DFT results

Within r2SCAN meta-GGA, cubic SrTiO3 (strontium titanium trioxide) (space group Pm-3m) (cubic perovskite structure, in tension along [110], other stresses relaxed) (remark: in r2SCAN the structure is unstable, or nearly so, even before it's strained; run without spin, though a magnetic state lies lower at the highest stress) is found to have a distance between the Sr-O neighbours that the load stretches most (at 12.5% tensile strain) of 3.108 Å, a distance between the Sr-O neighbours that the load stretches most (at 15% tensile strain) of 3.177 Å, a distance between the Sr-O neighbours that the load stretches most (at 17.5% tensile strain) of 3.246 Å, a distance between the Sr-O neighbours that the load stretches most (at 20% tensile strain) of 3.315 Å, a distance between the Sr-O neighbours that the load stretches most (at 22.5% tensile strain) of 3.384 Å and a distance between the Sr-O neighbours that the load stretches most (at 25% tensile strain) of 3.453 Å.